Calculated properties

Q: What does HISS give for substitutional Au on the Pd site (AuPd) (next to 8 Pd and 4 Sn) in Pd2AgSn in P4/mmm, #123 (site fraction 1/16)?
A: The density of states within about 0.4 eV of the Fermi energy is 0.371 states/eV per atom.

Task: estimate the HSE06 result for Zr3InCN in P-3m1.
Answer: density of states within about 0.4 eV of the Fermi energy 0.311 states/eV per atom

Q: What does LDA give for Nb3C2 in P4/mbm, #127?
A: The density of states within about 0.4 eV of the Fermi energy is 0.440 states/eV per atom.

Task: estimate the HSE06 result for substitutional Ga on the Si site (GaSi) in ZrNi2Si2 in I4/mmm, #139 (doped with 5.56% gallium).
Answer: density of states within about 0.4 eV of the Fermi energy 0.395 states/eV per atom

Q: What does r2SCAN-L give for Y3ZrAs4 in Cmmm, #65?
A: The density of states within about 0.4 eV of the Fermi energy is 0.269 states/eV per atom.

Task: estimate the vdW-DF3-opt2 result for SnGe7 in R3.
Answer: density of states within about 0.4 eV of the Fermi energy 0.250 states/eV per atom

Task: estimate the PBEsol result for WTaMoRu5 in Cm, #8.
Answer: density of states within about 0.4 eV of the Fermi energy 0.889 states/eV per atom, isotropic shear modulus μ (Hill approximation) 123.2 GPa, E_Hill 325.5 GPa, highest phonon frequency at q = 0 for the cell used in the calculation 256.6 cm-1, mixing energy relative to WMo2Ru5 and WTa2Ru5 in the Fmm2 structure -1.266 meV/atom and Voigt-Reuss-Hill Poisson ratio ν_VRH 0.321

Q: What does r2SCAN+rVV10+SOC give for Y6AsSe5 in C2/m, #12?
A: The density of states within about 0.4 eV of the Fermi energy is 0.436 states/eV per atom.

Task: estimate the PBEsol result for a neutral Fe vacancy (VFe) (site 2 of 4) in Fe11Co5 in P4/mmm, #123 (32-site supercell).
Answer: density of states within about 0.4 eV of the Fermi energy 0.701 states/eV per atom, near-E_F spin polarization -12.92 %, net magnetic moment of the simulation cell (spin only) 70.6 μ_B and highest spin magnetic moment among all atomic sites 2.738 μ_B

Q: What does GAM give for Fe5Ag3PtNi in Pmm2, #25?
A: The density of states within about 0.4 eV of the Fermi energy is 0.807 states/eV per atom, the near-E_F spin polarization is -66.78 % and the highest spin magnetic moment among all atomic sites is 3.031 μ_B.

Q: What does r2SCAN+rVV10 give for substitutional Ag on the Pt site (AgPt) in LaPtCu4 in P-6m2, #187 (site fraction 1/6)?
A: The density of states within about 0.4 eV of the Fermi energy is 0.470 states/eV per atom.

Q: What does PBEsol give for substitutional Ta on the Mo site (TaMo) (8-fold site) in Mo6Cr7 in R-3m, #166 (site fraction 1/24)?
A: The density of states within about 0.4 eV of the Fermi energy is 1.122 states/eV per atom.

Task: estimate the OFR2 result for substitutional Ni on the Ti site (NiTi) (12-fold site) in Ti5Se4 in I4/m, #87 (site fraction 1/15).
Answer: density of states within about 0.4 eV of the Fermi energy 0.775 states/eV per atom

Task: estimate the r2SCAN+SOC result for substitutional Sn on the Ti site (SnTi) in Ti2GaN MAX phase (site fraction 1/16).
Answer: density of states within about 0.4 eV of the Fermi energy 0.422 states/eV per atom

Q: What does r2SCAN give for CaAuZn2Ge in I4mm, #107?
A: The density of states within about 0.4 eV of the Fermi energy is 0.307 states/eV per atom.

Q: What does r2SCAN+D3(BJ)-ATM give for Sc6Te5BrS6 in P-1, #2 (far configuration)?
A: The density of states within about 0.4 eV of the Fermi energy is 0.272 states/eV per atom.